{"formula": "aqueous [Ni(CH3O3S)(H2O)5]⁺", "case": "octahedral, triplet, ligand bound by 1 sulfuryl O; ligand, in any protonation state: methanesulfonate", "xc": "ωB97M-V/SMD//B3LYP-D4 with no outer waters", "Wiberg bond order from Ni to the ligand's sulfuryl O": 0.17, "lowest Wiberg bond order from Ni to water": 0.16, "highest Wiberg bond order from Ni to water": 0.17}